DFT results

With DFT (r2SCAN), we obtain for Ca4Zr3O10 (I4/mmm) a volume of 14 Å³/atom. With SevenNet-0 (machine-learned potential), we obtain for CoAgCu5 (R3m) (remark: without LO-TO splitting) a top zone-centre optical mode of 242 cm-1. Calculations on Ca2Lu3ScO8 (Cm) with DFT (r2SCAN) yield a volume of 13 Å³/atom. With PET-MAD-S 1.6 (machine-learned potential), we obtain for Mo16AgAu (C2/m) (+0.8% strain applied along the [100] axis) an energy difference ΔE with respect to the unstrained lattice of 0.594 meV/atom and a uniaxial stress (tension positive) of 1.523 GPa. Calculations on C2H5O3Re (P21/c) (P = 3 GPa) with B1WC yield a calculated band gap of 4.8 eV. With rev-vdW-DF2, we obtain for NaGaSe2 (Ibam) (fixed AgGaSe2 cell) a harmonic mean of the directional hole effective masses of 0.457 m₀. With MS1, we obtain for LiFeI4 (P2/m) ((001)-layered antiferromagnetic order) (remark: doubtful: a label or description may not fit the structure that was computed) a calculated band gap of 0.4 eV. Calculations on Zn2GaAl (C2/m) (-1.2% biaxial strain in the (001) plane) with hybrid DFT (HSE06) (remark: doubtful: it relaxed to a cell whose proportions differ from the given one's by over 8%) yield a calculated band gap of 0.0 eV. Calculations on Ni2Cu7Sn3 (Imm2) with DFT (r2SCAN) yield a cell parameter a of 3.882 Å, a lattice parameter b of 11.55 Å, a ρ of 9.337 g/cc and an average nearest-neighbor distance of 2.626 Å. With hybrid DFT (HSE06), we obtain for RbNa2P (R3m) (fixed CsNa2P cell) a calculated smallest direct gap of 0.378 eV. With DFT-PBEsol, we obtain for Mn3CoSn4 (P4/mmm) a DOS within ~0.2 eV of E_F of 0.665 states/eV per atom, a spin polarisation in the vicinity of the Fermi level of -20.71 % and a largest single-site spin moment (m_max) of 3.154 Bohr magnetons. Calculations on C2H8Cl2N4S2Zn (P-1) with r2SCAN+D3(BJ) yield a volume of 13 Å³/atom. With sX-LDA, we obtain for FrRb2TaTe4 (I-42m) (ordered, space group I222) a calculated band gap of 1.7 eV. Calculations on rhombohedral BiAlO3 (-1.2% strain applied along the [11-20] axis) with hybrid DFT (HSE06) yield a volume of 11 Å³/atom. Calculations on HfSHCl (R3m) with optB86b-vdW (remark: doubtful) yield an average electron effective mass of 0.84 m₀. Calculations on Hf2Mn (I4/mmm) with DFT-PBEsol yield a ΔE_f of -0.1 eV per atom. With HSE06+D3, we obtain for CH2Br2 (C2/c) (remark: doubtful) a harmonic mean of the directional hole effective masses of 2.764 m₀. With DFT (r2SCAN), we obtain for HgGeSe (Pmn21) (remark: doubtful: it relaxed to a cell whose proportions differ from the given one's by over 8%) an average electron effective mass of 0.26 m₀. Calculations on InO (Immm) with DFT-PBEsol yield an average electron effective mass of 0.10 m₀. With PET-OMat-S (machine-learned potential), we obtain for TiCo4Al3 (I4/mmm) (at 12 GPa) a volume of 11 Å³/atom. With DFT (LDA), we obtain for MgNi2O4 (I41/a) (magnetic ordering: ferromagnetic) a net spin moment of 0.3 μB per atom. With DFT-PBEsol, we obtain for B6P3AsSb2 (P3m1) a lowest q = 0 optical phonon frequency ν_opt (minus sign if imaginary) of 69.97 cm-1. Calculations on Sc6In2CN (P4/mmm) with DFT (r2SCAN) yield a volume of 18 Å³/atom. With PET-MAD-S 1.6 (machine-learned potential), we obtain for RbIF6 (R-3m) a ΔE_f of -2.1 eV per atom. Calculations on Ru3Pt2NiAl2 (P4/mmm) with DFT-PBEsol yield a ΔE_f of -0.2 eV per atom. With DFT-PBEsol, we obtain for Li3CuCl4 (R3m) a cell parameter a of 3.817 Å, a lattice parameter c of 37.27 Å, a ρ of 2.395 g/cc and an average nearest-neighbor distance of 2.328 Å. Calculations on W3CrO12 (Cm) (P = 5 GPa) with hybrid DFT (HSE06) yield a calculated smallest direct gap of 2.219 eV. Calculations on C5FeO5 (C2/c) (ε_biax = +2% in the (001) plane) with rVV10 (remark: doubtful: two programs disagree under rVV10) yield a harmonic mean of the directional hole effective masses of 6.223 m₀. Calculations on As2SSe2 (R-3m) (P = 4 GPa) with r2SCAN+D3(BJ) yield a cell parameter a of 3.658 Å, a lattice parameter c of 26.32 Å, a ρ of 5.551 g/cc, an average nearest-neighbor distance of 2.590 Å, a d_min(As–first shell) of 2.574 Å and a longest As–neighbour distance in the first coordination sphere of 2.651 Å. With SevenNet-0 (machine-learned potential), we obtain for LiFeSe2 (P63mc) a lowest q = 0 optical phonon frequency ν_opt (minus sign if imaginary) of 37.75 cm-1. Calculations on Cd2InTaO6 (R3) (fixed Mn2InTaO6 cell) with DFT (LDA) yield a calculated band gap of 2.4 eV. With DFT (r2SCAN), we obtain for AuSnAs (C2) (remark: doubtful: the gap is so narrow that the bands may be crossed or inverted) a calculated band gap of 0.1 eV.